transition-state theory on optB88-vdW//r2SCAN+rVV10 run on pristine W(110), H2 adsorbed on a full inhibitor layer of CF3COOH (bound by CF3COOH → C2OF3* + O* + ½ H2; 3.4 per nm²), 10 Pa gas pressure, 1.48 nm² cell (remark: r2SCAN+rVV10 missed its lab check on layers' densities and losses) finished: log10(θ) at adsorption-desorption equilibrium for the intact molecule, 250 °C, reactions ignored = -11.2
transition-state theory on ωB97M-V//r2SCAN+rVV10 run on a-SiO₂ (4.1 OH/nm²), dicarbonyl(methylcyclopentadienyl)(nitrosyl)molybdenum adsorbed on a full inhibitor layer of bis(dimethylamino)dimethylsilane (bound by SiMe2(NMe2)2 + H* → SiC4H12N* + C2H7N; 2.1 per nm²), 10 Pa gas pressure, 1.45 nm² cell (remark: not checked against measurements; one patch of a glass that a learned potential made; the slab has a lower form; with estimated vibrations) finished: log10(θ) at adsorption-desorption equilibrium for the intact molecule, 250 °C, reactions ignored = -6.7